juangodoyite C₂CuNa₂O₆, substitutional magnesium impurity at the sodium site (Mg(Na)), 1 in 8; DFT-r2SCAN; calculated widest gap near the Fermi level 2.627 eV; calculated gap between filled and empty levels 0.000 eV
monoclinic AlInTe₃ (001) in P2₁/c, monoclinic, 11.1 Å film; DFT (LDA); calculated band gap 0.87 eV